crystal	space group	system	method	remark	result
ScCo2C (scandium cobalt carbide)	P6222	at 5 GPa	r2SCAN	-	atomic volume 11.0 A^3/atom
HfZr3STe7	P3m1	-1.6% biaxial strain in the (0001) plane	r2SCAN+D3(BJ)	-	atomic volume 29.1 A^3/atom
C4H6Cl10Si4	P-1	at 2 GPa	DD-RSH-CAM	-	calculated bandgap energy 8.15 eV
ordered Mg0.25Cd0.75S	R3m	-	PET-MAD-S 1.6 (machine-learned potential)	-	formation energy from the elements -1.04 eV per atom
C7H7NO3S	P-1	at 6 GPa	evGW0@r2SCAN	-	calculated smallest direct gap 4.153 eV
Ru2BaSiP	I4mm	-1% uniaxial strain along [001]	r2SCAN	-	length of lattice vector a 4.163 angstrom; lattice parameter c 11.56 angstrom; density 6.605 g cm⁻³; mean distance to the closest neighbouring atom 2.547 angstrom; d_min(Ru–first shell) 2.311 angstrom; largest Ru–ligand distance in the first coordination shell 2.345 angstrom
Ba3CaSn2O8 (barium calcium tin oxide)	P-3m1	-	HSE06	-	density 5.450 g cm⁻³; mean distance to the closest neighbouring atom 2.095 angstrom; length of lattice vector a 6.125 angstrom; lattice parameter c 7.667 angstrom; mean distance between the tin site and the 4 closest atoms 1.940 angstrom
TaCo intermetallic	Pmma	-	r2SCAN+SOC	-	calculated bandgap energy 0.00 eV
C38H22	P21/c	at 1 GPa	TASK	doubtful	electron effective mass m* 3.28 m_e
tetragonal scheelite BVO	-	-2% uniaxial strain along [001]	vdW-DF2	-	calculated bandgap energy 2.24 eV
ordered W0.5Mo0.5O3	P4/nmm	-	PET-OMAD-S (machine-learned potential)	-	polycrystalline shear modulus in the Voigt-Reuss-Hill approximation 80.66 GPa; E_VRH 203.2 GPa; elastic constant C11 299.8 GPa; elastic constant C12 177.5 GPa; elastic constant C13 77.91 GPa; elastic constant C33 144.7 GPa
NbTe2	P63/mmc	+2% biaxial strain in the (0001) plane, other dimensions held	LDA	-	density of electronic states g(E) within roughly 0.4 eV on either side of the Fermi level 0.695 states/eV per atom
MnCo2PdNi4 intermetallic	Pmmm	-	WC	-	net magnetic moment μ 1.10 Bohr magnetons per atom
Cs2AgGeBr5Cl	I4mm	-	PET-OMAD-S (machine-learned potential)	without LO-TO splitting	top zone-centre optical mode 192 1/cm
PtSn3SSe7	Cm	-	mBEEF	-	calculated bandgap energy 0.86 eV
L12 titanium trialuminide	Pm-3m	-2% uniaxial strain along [110]	PBEsol	without LO-TO splitting	top zone-centre optical mode 369 1/cm
Nb2Zr2CN	P3m1	-	r2SCAN	-	atomic volume 15.2 A^3/atom
Sc2RuFeO6 (scandium ruthenium iron oxide)	P4/mmm	-	MS2	doubtful: the run may have ended in a false, metastable or unconverged electronic or spin state	density of electronic states g(E) within roughly 0.2 eV on either side of the Fermi level 0.549 states/eV per atom; degree of spin polarisation around E_F -94.20 %; highest spin moment of any atom 1.066 μB
PbInTeF	P4/nmm	-	SevenNet-l3i5 (machine-learned potential)	-	formation energy from the elements -0.97 eV per atom
BaOsF6	R-3m	at 2.5 GPa	HSE06	-	atomic volume 14.5 A^3/atom
nickelphosphide (trinickel phosphide)	-	+2.4% uniaxial strain along [001]	AM05	-	density of electronic states g(E) within roughly 0.4 eV on either side of the Fermi level 0.647 states/eV per atom
Mg4ZnCdO6 (magnesium zinc cadmium oxide)	C2	+2% uniaxial strain along [010], other dimensions held	HSE06	-	mean distance to the closest neighbouring atom 2.092 angstrom; d_min(Cd–first shell) 2.272 angstrom; largest Cd–ligand distance in the first coordination shell 2.300 angstrom
LiBa4Nb3O12 (lithium barium niobium oxide)	Im-3m	-	r2SCAN	-	formation energy from the elements -3.16 eV per atom
TaCo6Ti5 intermetallic	Cmmm	-	r2SCAN+rVV10	-	atomic volume 13.4 A^3/atom